* Ag2Zn5Al (Pbam), +3% biaxial strain in the (010) plane, other dimensions held: vdW-DF2 density of states within about 0.4 eV of the Fermi level 0.301 states/eV per atom
* Au6ZnGa (Cmmm): PBEsol density of states within about 0.4 eV of the Fermi level 0.280 states/eV per atom, energy relative to the Fmmm order 0.248 meV/atom
* ordered Zr2.5Ti1.5CoAg3 (I4mm), at 5 GPa: PBEsol density of states within about 0.4 eV of the Fermi level 1.049 states/eV per atom, spin polarisation near the Fermi level 2.41 %, largest spin moment on one atom 0.462 μB
* NbCo (Pnma): LDA density of states within about 0.4 eV of the Fermi level 1.065 states/eV per atom
* InAl2NAs2 (P3m1): LDA density of states within about 0.4 eV of the Fermi level 0.130 states/eV per atom
* ordered TaWS3.5Te0.5 (P3m1): r2SCAN density of states within about 0.4 eV of the Fermi level 0.343 states/eV per atom
* CoNiCl6 (R-3m): rev-vdW-DF2 (remark: doubtful: the average over energy may be far from the value at the Fermi level itself, and can even change the other way) density of states within about 0.4 eV of the Fermi level 0.548 states/eV per atom
* NbMoWReSe8 (Pmm2), -0.75% biaxial strain in the (010) plane: rVV10 density of states within about 0.4 eV of the Fermi level 0.477 states/eV per atom, energy relative to the unstrained cell 1.358 meV/atom, mean in-plane stress, positive in tension -1.288 GPa
* ordered Ta0.5Nb0.5Au4Ag (P4/mmm), +0.75% uniaxial strain along [001]: rMS-RPBEl density of states within about 0.4 eV of the Fermi level 0.457 states/eV per atom
* CuGaS2 (F-43m): PBEsol+D3(BJ) density of states within about 0.4 eV of the Fermi level 0.253 states/eV per atom
* W3ZrS7Te (P3m1), at 1 GPa: LDA (remark: doubtful: the average over energy may be far from the value at the Fermi level itself, and can even change the other way) density of states within about 0.4 eV of the Fermi level 0.160 states/eV per atom
* TaRe3Se6Te2 (P-6m2): r²SCAN+D3(BJ) density of states within about 0.4 eV of the Fermi level 0.555 states/eV per atom, spin polarisation near the Fermi level 34.00 %, largest spin moment on one atom 0.828 μB